{"compound": "transition structure for gas-phase silyl-group transfer between Zn(C2H5)2 and SiH4 to form Zn(C2H5)(SiH3) and C2H6", "system": "singlet pathway", "method": "ωB97X-D3(BJ)", "forming H–C bond length [Å]": 1.59, "MBO(H···C) for the bond being formed": 0.24}
{"compound": "first-order saddle point on the gas-phase protolysis pathway from Zn(C2H5)2 + HCOOH to Zn(C2H5)(HCOO) + C2H6", "system": "singlet pathway", "method": "ωB97X-D3(BJ)", "forming H–C bond length [Å]": 1.49, "MBO(H···C) for the bond being formed": 0.35}
{"compound": "first-order saddle point on the gas-phase protolysis pathway from SiH(CH3)3 + HCOOH to SiH(CH3)2(OCHO) + CH4", "system": "singlet pathway", "method": "ωB97X-D3(BJ)", "forming H–C bond length [Å]": 1.33, "MBO(H···C) for the bond being formed": 0.47}
{"compound": "the transition state of the gas-phase reaction HfCpCl3 + C6H5OH → Hf(OC6H5)Cl3 + CpH", "system": "singlet path; second reactant: a molecular model of a phenolic hydroxyl; surface modeled: an oxidised carbon mask, or a resist", "method": "ωB97X-D3(BJ)", "forming H–C bond length [Å]": 1.33, "MBO(H···C) for the bond being formed": 0.53}
{"compound": "the transition state of the gas-phase reaction Hf(CH3O)3Cp + HOSiH2OSiH2OH → Hf(OSiH2OSiH2OH)(CH3O)3 + CpH", "system": "singlet path; second reactant: a molecular model of a pair of neighbouring silanols; surface modeled: silica", "method": "ωB97X-D3(BJ)", "remark": "another of the model's groups binds in the highest saddle, which may lie too low", "forming H–C bond length [Å]": 1.38, "MBO(H···C) for the bond being formed": 0.49}
{"compound": "product complex of the gas-phase protolysis Ru(EtCp)2 + CH3OH → Ru(CH3O)(EtCp) + EtCpH", "system": "singlet; EtCpH: 1-ethylcyclopentadiene", "method": "ωB97X-D3(BJ)", "d(H–C) for the bond formed by the reaction [Å]": 1.10, "Mayer bond order of the H–C bond formed in the reaction": 0.93}
{"compound": "the transition state of the gas-phase silylation Mo(CH2CHCH2)Cp(CO)2 + SiH4 → Mo(CH2CHCH2)(SiH3)(CO)2 + CpH", "system": "singlet path", "method": "ωB97X-D3(BJ)", "forming H–C bond length [Å]": 1.60, "MBO(H···C) for the bond being formed": 0.34}
{"compound": "transition structure for gas-phase silyl-group transfer between Ta(CH3)3Cl2 and SiH4 to form Ta(SiH3)(CH3)2Cl2 and CH4", "system": "singlet pathway", "method": "ωB97X-D3(BJ)", "forming H–C bond length [Å]": 1.50, "MBO(H···C) for the bond being formed": 0.31}
{"compound": "first-order saddle point on the gas-phase protolysis pathway from Rh(CH2CHCH2)3 + H2O2 to Rh(CH2CHCH2)2(OOH) + CH3CHCH2", "system": "singlet pathway", "method": "ωB97X-D3(BJ)", "forming H–C bond length [Å]": 1.37, "MBO(H···C) for the bond being formed": 0.55}
{"compound": "the product complex of the gas-phase silylation Rh(CH2CHCH2)(CO)2 + SiH4 → Rh(SiH3)(CO)2 + CH3CHCH2", "system": "singlet", "method": "ωB97X-D3(BJ)", "d(H–C) for the bond formed by the reaction [Å]": 1.10, "Mayer bond order of the H–C bond formed in the reaction": 0.96}
{"compound": "the transition state of the gas-phase reaction CoCp2 + Si(OH)(NH2)3 → Co(OSi(NH2)3)Cp + CpH", "system": "quartet path; second reactant: a molecular model of a silanol on nitride; surface modeled: silicon nitride", "method": "ωB97X-D3(BJ)", "remark": "another of the model's groups binds in the highest saddle, which may lie too low", "forming H–C bond length [Å]": 1.33, "MBO(H···C) for the bond being formed": 0.55}
{"compound": "first-order saddle point on the gas-phase protolysis pathway from Co(CH2CHCH2)(CO)3 + HCOOH to Co(HCOO)(CO)3 + CH3CHCH2", "system": "singlet pathway", "method": "ωB97X-D3(BJ)", "forming H–C bond length [Å]": 1.34, "MBO(H···C) for the bond being formed": 0.55}
{"compound": "the gas-phase reaction Al(CH3)3 + Si(NH2)4 → Al(NHSi(NH2)3)(CH3)2 + CH4", "system": "second reactant: a molecular model of an amino group; surface modeled: silicon nitride", "method": "ωB97X-D3(BJ)", "H–C internuclear separation for the new bond in the second-listed product [Å]": 1.10, "second-product Mayer bond order for the newly created H–C bond": 1.00}
{"compound": "reactant complex of the gas-phase protolysis Rh(C2H4)2Cp + HCl → Rh(C2H4)2Cl + CpH", "system": "singlet spin state", "method": "ωB97X-D3(BJ)", "d(H–C) for the bond formed by the reaction [Å]": 2.78, "Mayer bond order of the H–C bond formed in the reaction": 0.00}
{"compound": "product complex of the gas-phase reaction Hf(MeCp)2(CH3)2 + Si(OH)2(OSiH3)2 → Hf(OSi(OH)(OSiH3)2)(MeCp)(CH3)2 + MeCpH", "system": "singlet; second reactant: a molecular model of a geminal silanol; surface modeled: silica; MeCpH: 1-methylcyclopentadiene", "method": "ωB97X-D3(BJ)", "d(H–C) for the bond formed by the reaction [Å]": 1.10, "Mayer bond order of the H–C bond formed in the reaction": 0.89}
{"compound": "gas-phase protolysis Ru(dmpd)2 + HCl → Ru(dmpd)Cl + Hdmpd", "system": "Hdmpd: 2,4-dimethyl-1,3-pentadiene, dmpd: 2,4-dimethylpentadienyl", "method": "ωB97X-D3(BJ)", "H–C internuclear separation for the new bond in the second-listed product [Å]": 1.10, "second-product Mayer bond order for the newly created H–C bond": 0.96}
{"compound": "the gas-phase reaction Ru(EtCp)(dmpd) + C6H5OH → Ru(OC6H5)(EtCp) + Hdmpd", "system": "second reactant: a molecular model of a phenolic hydroxyl; surface modeled: an oxidised carbon mask, or a resist; Hdmpd: 2,4-dimethyl-1,3-pentadiene, dmpd: 2,4-dimethylpentadienyl", "method": "ωB97X-D3(BJ)", "H–C internuclear separation for the new bond in the second-listed product [Å]": 1.10, "second-product Mayer bond order for the newly created H–C bond": 0.96}
{"compound": "the transition state of the gas-phase protolysis Rh(cod)Cp + HCOOH → Rh(HCOO)(cod) + CpH", "system": "singlet path; cod: 1,5-cyclooctadiene", "method": "ωB97X-D3(BJ)", "forming H–C bond length [Å]": 1.40, "MBO(H···C) for the bond being formed": 0.45}
{"compound": "reactant complex of the gas-phase protolysis Rh(cod)Cp + HCl → Rh(cod)Cl + CpH", "system": "singlet; cod: 1,5-cyclooctadiene", "method": "ωB97X-D3(BJ)", "d(H–C) for the bond formed by the reaction [Å]": 2.64, "Mayer bond order of the H–C bond formed in the reaction": 0.00}
{"compound": "the gas-phase reaction Al(CH3)3 + Si(NH2)(OSiH3)3 → Al(NHSi(OSiH3)3)(CH3)2 + CH4", "system": "second reactant: a molecular model of an amino group on oxide; surface modeled: silicon oxynitride", "method": "ωB97X-D3(BJ)", "H–C internuclear separation for the new bond in the second-listed product [Å]": 1.10, "second-product Mayer bond order for the newly created H–C bond": 1.00}
{"compound": "intermediate of the gas-phase protolysis Pt(MeCp)(CH3)3 + HCl → Pt(MeCp)(CH3)2Cl + CH4", "system": "2S + 1 = 1, sole reacting bonds: old Pt-C, new H-C", "method": "ωB97X-D3(BJ)", "d(H–C) for the bond formed by the reaction [Å]": 1.16, "Mayer bond order of the H–C bond formed in the reaction": 0.71}
{"compound": "reactant complex of the gas-phase protolysis Ir(MeCp)(cod) + CH3OH → Ir(CH3O)(cod) + MeCpH", "system": "singlet; MeCpH: 1-methylcyclopentadiene, cod: 1,5-cyclooctadiene", "method": "ωB97X-D3(BJ)", "d(H–C) for the bond formed by the reaction [Å]": 2.63, "Mayer bond order of the H–C bond formed in the reaction": 0.02}
{"compound": "gas-phase reaction HfCpCl3 + Si(NH2)(OSiH3)3 → Hf(NHSi(OSiH3)3)Cl3 + CpH", "system": "second reactant: a molecular model of an amino group on oxide; surface modeled: silicon oxynitride", "method": "ωB97X-D3(BJ)", "H–C internuclear separation for the new bond in the second-listed product [Å]": 1.11, "second-product Mayer bond order for the newly created H–C bond": 0.92}
{"compound": "the reactant complex of the gas-phase protolysis Ga(C2H5)3 + N2H4 → Ga(NH2NH)(C2H5)2 + C2H6", "system": "singlet", "method": "ωB97X-D3(BJ)", "d(H–C) for the bond formed by the reaction [Å]": 2.62, "Mayer bond order of the H–C bond formed in the reaction": 0.00}